Computed values

water-solvated [Sr(C2H3O2)(OH)(H2O)6] complex, distorted capped square antiprismatic, singlet, ligand bound by 2 carboxyl O; ligand, in any protonation state: acetate by ωB97M-V/SMD//B3LYP-D4 with no outer waters => intrinsic atomic orbital charge on Sr 1.77 e, intrinsic atomic orbital charge on the acetate ligand -0.92 e, mean intrinsic atomic orbital charge per water ligand -0.04 e, intrinsic atomic orbital charge on the hydroxide ligand -0.60 e, intrinsic atomic orbital charge on the most positive H 0.424 e